Simulation summary

elementary step Si₃H₈* → SiH₃SiH₂SiH₂* + H* on the EtCp-precovered (3.4 per nm²) Si-terminated CoSi₂(111) surface, 1.49 nm² surface supercell
functional: r2SCAN+rVV10//rev-vdW-DF2
remark: the same calculation in rev-vdW-DF2 missed its lab check on clean surfaces' barriers; the layer has a lower arrangement that the search missed; the barrier may be too high, as the path starts above the reactants' lowest state
activation barrier relative to the adsorbed reactant: 1.66 eV
transition-state energy relative to the gas-phase reactant: 1.23 eV

the reaction Al(CH3)2Cl* → Al(CH3)Cl* + CH3* on Al-terminated γ-TiAl(110) precovered with 8.8 Cl per nm², 1.37 nm² cell
functional: RPBE//rev-vdW-DF2
remark: the surface itself rearranges; the layer rearranges into a lower form than its reference; an adsorbed state may be short-lived; the layer has a lower arrangement that the search missed; the barrier may be far too high, as the path may not begin at the reactant's lowest pose; the saddle has no imaginary mode on a rigid slab; counts from the reactant's rearranged layer; the top may be too high, as its layer is in a higher form than the reactant's; the search may have missed a lower arrangement of the layer; may include a further rebuilding of the surface; the layer is metastable; the saddle is mainly another motion than the bond's breaking; the reactant is unbound in this method, so this means little
activation barrier relative to the adsorbed reactant: 3.38 eV

reaction AlCpI2* → AlCpI* + I* on Al/Rh-terminated RhAl(110)
functional: r2SCAN+rVV10//rev-vdW-DF2
remark: the same calculation in rev-vdW-DF2 missed its lab check; an adsorbate's ring lies on the surface, and has nearly left its metal
activation barrier relative to the adsorbed reactant: 0.22 eV

reaction Ti(CH3CH(CH3)O)* → Ti(CH3CH(CH2)O)* + H* on Si/Ti-terminated C54-TiSi2(131) (axes a < b < c)
functional: optB88-vdW//rev-vdW-DF2
remark: the same calculation in rev-vdW-DF2 missed its lab check; the barrier may be too low, as DFT didn't follow the whole path
activation barrier relative to the adsorbed reactant: 0.64 eV

dissociation of NbF₅* into NbF₄* and F* on the Si-terminated NbSi₂(101̄2) surface precovered with 13.7 Si atoms/nm², 1.53 nm² surface supercell
functional: optB88-vdW//rev-vdW-DF2
remark: the same calculation in rev-vdW-DF2 missed its lab check on clean surfaces' barriers; a ligand has nearly left the adsorbed molecule; the layer has a lower arrangement that the search missed
activation barrier relative to the adsorbed reactant: 0.02 eV

reaction Al(MeCp)Cl2* → AlCl2* + (MeCp)* on Al-terminated D023-ZrAl3(110)
functional: optB88-vdW//rev-vdW-DF2
remark: the same calculation in rev-vdW-DF2 missed its lab check
activation barrier relative to the adsorbed reactant: 0.42 eV
transition-state energy relative to the gas-phase reactant: -1.97 eV

the reaction cyclo[C(CH2CH3)CH2CH2CHCH]* → EtCpH* + H* on Al-terminated NiAl(100), EtCpH: 1-ethylcyclopentadiene
functional: r2SCAN+rVV10//rev-vdW-DF2
remark: the same calculation in rev-vdW-DF2 missed its lab check; the barrier may be too low, as DFT didn't follow the whole path
activation barrier relative to the adsorbed reactant: 0.93 eV

reaction Ru(CH3CH)Cp(CO)2* → RuCp(CO)2* + CH3CH* on Ru(10-11)
functional: RPBE//rev-vdW-DF2
remark: an adsorbate's ring lies on the surface, and has nearly left its metal; a lower path, on which other bonds change too, may exist
activation barrier relative to the adsorbed reactant: 0.23 eV

the reaction CH3CH* → CH3C* + H* on Ir(100)
functional: RPBE//rev-vdW-DF2
activation barrier relative to the adsorbed reactant: 0.22 eV

(CH₃)₃CNH₂* → CH₃C(CH₂)(CH₃)NH₂* + H* on acac-precovered Mo(110) (2.3 acac/nm²), 1.75 nm² cell, acac: acetylacetonate
functional: RPBE//rev-vdW-DF2
remark: the layer has a lower arrangement that the search missed; the reactant is unbound in this method, so this means little
activation barrier relative to the adsorbed reactant: 1.07 eV

Rh(CH₂CHCHCH)(ads) → Rh(ads) + CH₂CHCHCH(ads) on Rh(100)
functional: r2SCAN+rVV10//rev-vdW-DF2
remark: the same calculation in rev-vdW-DF2 missed its lab check
activation barrier relative to the adsorbed reactant: 0.28 eV

W–ring bond cleavage in W(cyclo[CCHCHCHCHCH])(C₆H₆)* on W(110) to give adsorbed W(C₆H₆) and adsorbed cyclo[CCHCHCHCHCH]
functional: r2SCAN+rVV10//rev-vdW-DF2
remark: the same calculation in rev-vdW-DF2 missed its lab check; an adsorbate's ring lies on the surface, and has nearly left its metal
activation barrier relative to the adsorbed reactant: 1.16 eV

reaction Ru(CO)4* → Ru(CO)3* + CO* on Ru/Si-terminated CsCl-type RuSi(110) precovered with 16.5 Ru per nm², 0.97 nm² surface supercell
functional: r2SCAN+rVV10//rev-vdW-DF2
remark: the same calculation in rev-vdW-DF2 missed its lab check on clean surfaces' barriers; the program warned about an electronic state; an adsorbed state may be short-lived; it may split as it lands
activation barrier relative to the adsorbed reactant: 0.01 eV

Ni(CH₂CHCH₂)(CH₂CHCH)(a) → Ni(CH₂CHCH₂)(a) + CH₂CHCH(a) at the Al-terminated Ni₂Al₃(101̄1) surface
functional: rev-vdW-DF2
remark: this method missed its lab check; the saddle has no imaginary mode on a rigid slab; the barrier may be far too high, as the path may not begin at the reactant's lowest pose
activation barrier relative to the adsorbed reactant: 0.43 eV

MoOCl₄* → MoCl₄* + O* step on Si-terminated t-MoSi₂(112) at a N(CH₃)₂ precoverage of 3.2 nm⁻², 1.24 nm² surface supercell
functional: optB88-vdW//rev-vdW-DF2
remark: the same calculation in rev-vdW-DF2 missed its lab check on clean surfaces' barriers; only an estimate, as no saddle converged; the top lies below the separated reactants or products
activation barrier relative to the adsorbed reactant: -0.01 eV
transition-state energy relative to the gas-phase reactant: -2.79 eV

reaction Al(CH₃)₃* → Al(CH₃)₂* + CH₃* on Al-terminated RuAl(100) whose surface already holds 1.9 PF₃ per nm², 1.07 nm² surface supercell
functional: optB88-vdW//rev-vdW-DF2
remark: the same calculation in rev-vdW-DF2 missed its lab check on clean surfaces' barriers; an adsorbed state may be short-lived
activation barrier relative to the adsorbed reactant: 0.71 eV